Q: What does r2SCAN+SOC give for Nb substituting for W in WP2 (space group C2/m) (1 in 12)?
A: The density of states N(E) averaged over approximately E_F ± 0.4 eV is 0.320 states/eV per atom.